DFT-HSE06 run on orthorhombic K2CdSiTe4 (space group #42) (remark: doubtful) finished: electron effective mass = 0.57 m0
AM05 run on rhombohedral PdHgF6 (space group #148) (remark: doubtful: it includes the strain energy of another functional's geometry) finished: formation enthalpy = -1.25 eV/atom
DFT-r2SCAN run on trigonal VRu2HfN4 (space group #156), on the lattice of VRu2MoN4 finished: N(E) within ~0.2 eV of E_F = 0.460 states/eV per atom
DFT (LDA) run on hexagonal Zr2FeN (space group #194) finished: net magnetization = 0.13 μ_B/atom
DFT-r2SCAN run on tetragonal PrMo2Si2C (space group #123), -2.25% biaxial strain in the (001) plane (remark: 4f levels left out) finished: calculated band-gap energy = 0.00 eV
r2SCAN+D3(BJ) run on monoclinic C8H8I4 (space group #14), +2% uniaxial strain along [010] finished: maximum distance from I to its first-shell neighbors = 2.113 Å
rev-vdW-DF2 run on tetragonal Co4AgTi5 (space group #123) finished: N(E) within ~0.2 eV of E_F = 1.218 states/eV per atom, DOS spin polarization near E_F = 12.13 %, maximum atom-resolved spin moment = 0.640 μB
SCAN run on Ru4CoPtAl6 (space group P4/mmm), +1% biaxial strain in the (001) plane, other dimensions held finished: N(E) within ~0.4 eV of E_F = 0.571 states/eV per atom
BLYP run on trigonal Zr2TiCN2 (space group #156), +2.4% shear strain between [0001] and [1-100] finished: N(E) within ~0.2 eV of E_F = 0.337 states/eV per atom
DFT-PBEsol run on monoclinic Ca2IrInO6 (space group #12), on the lattice of Sr2IrInO6 finished: net magnetization = 0.19 μ_B/atom
DFT-HSE06 run on monoclinic Ca3Zn2CdS3Se3 (space group #8) finished: atomic volume = 26.5 Å³ per atom
DFT-HSE06 run on orthorhombic HfTiCr4 (space group #51), -4.5% uniaxial strain along [100], other dimensions held finished: N(E) within ~0.4 eV of E_F = 0.430 states/eV per atom, energy relative to the unstrained structure = 30.40 meV/atom, uniaxial stress (+ tensile, − compressive) = -16.06 GPa
DFT-r2SCAN run on monoclinic Mg3ZnGe8O20 (space group #6) finished: calculated lowest direct band-gap energy E_dir = 3.292 eV
DFT-PBEsol run on AgZrNO (space group P4/mmm) finished: atomic volume = 12.0 Å³ per atom
PET-OMAD-S (machine-learned potential) run on hexagonal Sc3Pd2Al4 (space group #174) finished: c44 = 75.87 GPa, ν_VRH = 0.333, longitudinal sound velocity v_l (polycrystalline) = 5.423 km/s, v_t (polycrystal) = 2.716 km/s, Debye temperature Θ_D from the average sound velocity = 349.0 K
DFT-PBEsol run on La2FeRhGe4 (space group Amm2), -0.75% biaxial strain in the (010) plane finished: atomic volume = 19.2 Å³ per atom
SevenNet-0 (machine-learned potential) run on MgGa2O4 (space group Pnma) finished: min. optical phonon freq. at Γ (imag. as negative) = 67.53 1/cm
PET-OMat-S (machine-learned potential) run on hexagonal Pt3C (space group #182) finished: G_VRH = 37.57 GPa, Young's modulus E in the Hill approximation = 107.0 GPa, c11 = 270.6 GPa, c12 = 215.1 GPa, c13 = 215.8 GPa, c33 = 267.0 GPa
HSE06+D3 run on LaZnGeI (space group R-3m), +3.6% biaxial strain in the (0001) plane, other dimensions held finished: average nearest-neighbor distance = 2.907 Å, shortest Zn–X distance (X in the first shell) = 2.636 Å, maximum distance from Zn to its first-shell neighbors = 2.689 Å
DFT-PBEsol run on tetragonal MgZnS2 (space group #115), +0.75% biaxial strain in the (001) plane finished: strain component in the direction normal to (001) = -0.968 %
revM06 run on cubic ReSTe (space group #216), +2% biaxial strain in the (111) plane (remark: doubtful: the step to a band edge, which was taken from another method's bands, may not hold here) finished: calculated lowest direct band-gap energy E_dir = 2.120 eV
LAK run on TaVSi6C8 (space group Pm), +3% uniaxial strain along [100] finished: net magnetization = 0.10 μ_B/atom
DFT-HSE06 run on monoclinic HfTi2PtSe8 (space group #10), +3.6% shear strain between [100] and [010] (remark: doubtful) finished: calculated lowest direct band-gap energy E_dir = 0.378 eV
DFT-r2SCAN run on Mg3ZnPb2S4Se2 (space group P1), +0.75% biaxial strain in the (001) plane finished: electron effective mass = 0.58 m0